Computed values

| Crystal | Space group | Functional | Result |
|---|---|---|---|
| Mg4HgS5 | R3m | r²SCAN shifted to the HSE06 gap | refractive index at long wavelengths 2.11; electronic permittivity 4.46; refractive index at 589 nm 2.26; birefringence at long wavelengths 0.007; birefringence at 589 nm 0.094; onset of direct absorption at 1 per μm 2.29 eV |
| C24H28N2 | P-1 | r²SCAN+rVV10 shifted to the HSE06 gap | refractive index at long wavelengths 1.84; electronic permittivity 3.39; refractive index at 589 nm 1.97; birefringence at long wavelengths 0.458; birefringence at 589 nm 0.590; onset of direct absorption at 1 per μm 2.52 eV |
| KMgPdCl6 | C2 | r²SCAN+rVV10 shifted to the HSE06 gap | refractive index at long wavelengths 1.90; electronic permittivity 3.61; refractive index at 589 nm 2.03; birefringence at long wavelengths 0.107; birefringence at 589 nm 0.178; onset of direct absorption at 1 per μm 1.90 eV |
| K3Bi3ZrS8 | R-3m | r²SCAN shifted to the HSE06 gap with spin–orbit coupling | refractive index at long wavelengths 2.75; electronic permittivity 7.57; refractive index at 589 nm 3.31; birefringence at long wavelengths 0.446; birefringence at 589 nm 0.896; onset of direct absorption at 1 per μm 2.35 eV |
| silver(II) triflate | P-1 | r²SCAN+rVV10 shifted to the HSE06 gap | refractive index at long wavelengths 1.74; electronic permittivity 3.02; refractive index at 589 nm 2.21; birefringence at long wavelengths 0.369; birefringence at 589 nm 1.310; onset of direct absorption at 1 per μm 2.23 eV |
| Ba9Ca3La4Fe8O30 | P1 | r²SCAN+U shifted to the HSE06 gap | refractive index at long wavelengths 2.01; electronic permittivity 4.03; refractive index at 589 nm 2.06; birefringence at long wavelengths 0.030; birefringence at 589 nm 0.035; Abbe number 26 |
| KLiSnSe2 | C2/m | r²SCAN+rVV10 shifted to the HSE06 gap | refractive index at long wavelengths 2.41; electronic permittivity 5.82; refractive index at 589 nm 2.71; birefringence at long wavelengths 0.310; birefringence at 589 nm 0.480; onset of direct absorption at 1 per μm 2.00 eV |
| KBaYBr6 | P-31c | r²SCAN+rVV10 shifted to the HSE06 gap | refractive index at long wavelengths 1.73; electronic permittivity 2.98; refractive index at 589 nm 1.76; birefringence at long wavelengths 0.025; birefringence at 589 nm 0.026; Abbe number 32 |